{"compound": "trigonal PtSeTe", "space_group": "P3m1", "method": "DFT (LDA)", "density of states within about 0.4 eV of the Fermi level [states/eV per atom]": 0.346}
{"compound": "tetragonal YSc4 intermetallic", "space_group": "I4/mmm", "method": "DFT (PBEsol)", "energy of formation [eV per atom]": 0.1}
{"compound": "β-W", "method": "optB88-vdW", "remark": "doubtful", "density of states within about 0.4 eV of the Fermi level [states/eV per atom]": 0.408}
{"compound": "rhombohedral Mg2BiN (magnesium bismuth nitride)", "space_group": "R-3m", "system": "neutral Mg-on-Bi antisite defect, relative to the pure elements, supercell of 28 atoms", "method": "DFT (r2SCAN)", "defect formation energy [eV]": 0.4}
{"compound": "rhombohedral YPdAu4 intermetallic", "space_group": "R3m", "method": "MACE-MPA-0 (machine-learned potential)", "energy of formation [eV per atom]": -0.5}
{"compound": "rhombohedral NbKO3", "system": "substitutional Pb impurity at the K site, 1/7 substitution", "method": "GAM", "remark": "doubtful: it includes the strain energy of another functional's geometry", "substitution energy [eV]": 2.8}
{"compound": "tetragonal Ta2VPd9 intermetallic", "space_group": "P4/mmm", "system": "neutral Pd vacancy (site 3 of 4), supercell size: 24 atoms", "method": "DFT (PBEsol)", "remark": "not the ground state", "density of states within about 0.4 eV of the Fermi level [states/eV per atom]": 0.873, "spin polarisation near the Fermi level [%]": 49.92, "net spin moment of the cell [μB]": 6.157, "largest spin moment on one atom [μB]": 2.257}
{"compound": "BaTiN2", "space_group": "P4/nmm", "system": "Al substituting for Ti, 1 in 8", "method": "DFT (PBEsol)", "remark": "doubtful", "net spin moment of the cell [μB]": 0.333, "largest spin moment on one atom [μB]": 0.104}
{"compound": "trigonal Ti3TaSn2 intermetallic", "space_group": "P-3m1", "system": "neutral Ta vacancy, relative to the pure elements, supercell of 54 atoms", "method": "DFT (r2SCAN)", "defect formation energy [eV]": 1.6}
{"compound": "ZnYPS", "system": "substitutional Se impurity at the S site in a sheet, 1/8 substitution", "method": "HISS", "theoretical widest gap near the Fermi level [eV]": 2.164, "theoretical gap between filled and empty levels [eV]": 2.164}
{"compound": "monoclinic InVO4", "space_group": "C2/m", "system": "C substituting for O (site 4 of 5), 1 in 16", "method": "DFT (LDA)", "remark": "doubtful: differences from other cells or methods may come from unequal k-meshes, smearings or other settings", "largest spin moment on one atom [μB]": 1.398}
{"compound": "rhombohedral MgV2ZrO6 (magnesium vanadium zirconium oxide)", "space_group": "R3", "system": "substitutional Ti impurity at the vanadium site (site 1 of 2), 1/8 substitution", "method": "DFT (r2SCAN)", "lattice constant a [Å]": 5.181, "lattice constant c [Å]": 13.90, "mean distance from the doped site to its 6 nearest neighbours [Å]": 1.986, "change in volume per atom [%]": 0.346}
{"compound": "trigonal FeCoNi2 intermetallic", "space_group": "P-3m1", "system": "(11-20) face, thickness t = 4.9 Å", "method": "DFT (r2SCAN)", "work function [eV]": 4.4}
{"compound": "rhombohedral Zr4NbN5 (zirconium niobium nitride)", "space_group": "R-3m", "system": "neutral C interstitial, relative to the pure elements, supercell of 30 atoms", "method": "r2SCAN+SOC", "defect formation energy [eV]": 3.8}
{"compound": "Hf6ZnSn2", "space_group": "P-62m", "system": "(10-10) surface, 19.8 Å film", "method": "DFT (r2SCAN)", "mean distance to the nearest neighbour [Å]": 2.830, "distance between the film's outermost nuclei [Å]": 18.06, "shortest distance between two atoms [Å]": 2.651}
{"compound": "CaNi4AsP2", "space_group": "P4/mmm", "system": "neutral P vacancy, 32-atom cell", "method": "DFT (r2SCAN)", "density of states within about 0.4 eV of the Fermi level [states/eV per atom]": 0.547}
{"compound": "cubic TaRu3B (tantalum ruthenium boride)", "space_group": "Pm-3m", "system": "neutral native Ta interstitial, supercell size: 40 atoms", "method": "r2SCAN+SOC", "density of states within about 0.4 eV of the Fermi level [states/eV per atom]": 0.352}
{"compound": "hexagonal Au7Cu2 intermetallic", "space_group": "P-62m", "method": "PET-OMAD-S (machine-learned potential)", "elastic constant C44 [GPa]": 26.80, "Poisson's ratio (Hill average)": 0.409, "longitudinal speed of sound in a polycrystal [km/s]": 3.416, "transverse speed of sound in a polycrystal [km/s]": 1.342, "elastic Debye temperature [K]": 180.1}
{"compound": "Mn4Fe3Ni5", "space_group": "Cm", "method": "DFT (r2SCAN)", "remark": "not the ground state", "lattice constant a [Å]": 8.284, "lattice constant b [Å]": 3.636, "lattice constant c [Å]": 10.35}
{"compound": "tetragonal MnFe2Pt intermetallic", "space_group": "I4/mmm", "system": "(100) face, thickness t = 3.6 Å", "method": "DFT (r2SCAN)", "remark": "not the ground state", "density of states within about 0.2 eV of the Fermi level [states/eV per atom]": 0.856, "spin polarisation near the Fermi level [%]": -53.44, "largest spin moment on one atom [μB]": 4.127}
{"compound": "tetragonal Sr2Pd4Ga3Al intermetallic", "space_group": "P-4m2", "system": "neutral Pd-on-Ga antisite defect (4-fold site), supercell size: 40 atoms", "method": "hybrid DFT (HSE06)", "density of states within about 0.4 eV of the Fermi level [states/eV per atom]": 0.413}
{"compound": "In4Ga4SeTe7", "space_group": "Pm", "method": "HSE06+D3(BJ)", "theoretical widest gap near the Fermi level [eV]": 0.956, "theoretical gap between filled and empty levels [eV]": 0.956}
{"compound": "RbMnVCl6", "space_group": "P312", "system": "(11-20) surface, 12.6 Å film", "method": "DFT (r2SCAN)", "surface energy [J/m²]": 0.1}
{"compound": "trigonal TiWSi2C4", "space_group": "P3m1", "system": "substitutional Sn impurity at the Si site (site 2 of 2), x_Sn = 25%", "method": "DFT (r2SCAN)", "density of states within about 0.4 eV of the Fermi level [states/eV per atom]": 0.270}